First-principles data

Task: estimate the LAK result for Ca₄PdO₆ (R-3c).
Answer: atomic volume 13.0 Å³/atom

Q: What does PBEsol give for Ba₂TaSnO₆ (P4/mmm)?
A: The atomic volume is 13.9 Å³/atom.

Task: estimate the r2SCAN result for Ba₄PbSn₅O₁₅ (P4/mmm) (shear strain of +4.5% between the [100] and [001] directions).
Answer: avg. NN distance r_NN 2.217 Å, min. Ba–1NN distance 2.859 Å and maximum first-shell bond length around barium 2.990 Å

Task: estimate the PBE result for SrHfSb₆ (Cm).
Answer: ΔH_f -0.18 eV per atom